1. In7Te (space group Fm-3m), under uniaxial strain of -1.6% in the [111] direction: DFT-HSE06 volume 28.0 Å³/atom